[vdW-DF3-opt2] Zr4FeNi [I422]: calculated energy band gap = 0.00 eV
[GGA-PBEsol] ordered CsNa0.5Li0.5MnTe2 [C222] (remark: not the ground state): calculated energy band gap = 0.56 eV
[HSE] Sc3Ir2Tl [P4/mmm]: calculated energy band gap = 0.00 eV
[PBEsol+DMFT] Rh2CuAl3 [P4/mmm]: calculated energy band gap = 0.00 eV